{"formula": "methylated a-SiO₂ (SiOCH model) with 2.8 Si-CH₃ and 1.4 OH per nm²", "case": "reaction C5H9O2* + H2 → tBuCOOH + H* at a full inhibitor layer of pivalic acid (bound by tBuCOOH + OH* → C5H9O2* + H2O; 0.7 per nm²), 1.45 nm² surface unit cell, gas-phase pressure of 10 Pa", "xc": "transition-state theory on optB88-vdW//r²SCAN+rVV10", "remark": "r2SCAN+rVV10 missed its lab check on layers' densities and losses; one patch of a glass that a learned potential made; the slab may have a lower form", "log10 of the site-normalized net reaction rate in s⁻¹ at 150 °C, with competing channels neglected": -18.8, "log10 of the site-normalized net reaction rate in s⁻¹ at 250 °C, with competing channels neglected": -14.8, "log10 of the site-normalized net reaction rate in s⁻¹ at 350 °C, with competing channels neglected": -12.1, "log10 of the site-normalized net reaction rate in s⁻¹ at 450 °C, with competing channels neglected": -10.1}
{"formula": "β-Si₃N₄(0001) slab carrying 6.0 OH and 6.0 NH surface groups per nm²", "case": "reaction O-H* + Hf(NMe2)4 → O-Hf(NMe2)3* + HNMe2 (Hf(NMe2)4 = tetrakis(dimethylamido)hafnium), 1.50 nm² surface unit cell, gas-phase pressure of 10 Pa", "xc": "transition-state theory on HSE06-D3(BJ)//r²SCAN+rVV10", "remark": "r2SCAN+rVV10 missed its lab check on sticking probabilities; a lower path may exist; the slab has a lower form", "log10 of the site-normalized net reaction rate in s⁻¹ at 150 °C, with competing channels neglected": 4.1, "log10 of the site-normalized net reaction rate in s⁻¹ at 250 °C, with competing channels neglected": 4.1, "log10 of the site-normalized net reaction rate in s⁻¹ at 350 °C, with competing channels neglected": 4.0, "log10 of the site-normalized net reaction rate in s⁻¹ at 450 °C, with competing channels neglected": 3.7}